When Ca2SbCl [R-3m] is calculated with r²SCAN+rVV10, the G is 15 GPa and the Young's modulus is 38 GPa. We ran r2SCAN on Ti2Rh5Al [Pbam] and found that its G is 108 GPa and its Young's modulus is 279 GPa. When Ba2SbBr [R-3m] is calculated with r²SCAN+rVV10, the G is 14.2 GPa and the Young's modulus is 36 GPa.